Calculated properties

Q: What does r2SCAN+rVV10 give for CaZn2F6 in P-31m?
A: The ΔEf is -3.15 eV atom⁻¹.